{"formula": "AlFe3Y2", "sg": "R-3m", "case": "(11-23) facet", "xc": "r²SCAN", "work function [eV]": 3.4}
{"formula": "Hf3Ir", "sg": "I-42m", "case": "compare: mixture", "xc": "LDA", "calculated band gap in LDA [eV]": 0.00}
{"formula": "AsCuMn", "sg": "Pnma", "case": "H_i center", "xc": "r²SCAN", "remark": "may include the filling of a band", "binding energy of one added H atom [eV]": -1.24}
{"formula": "Heusler GeMnRh2", "sg": "Fm-3m", "case": "(211) facet", "xc": "r²SCAN", "work function [eV]": 4.2}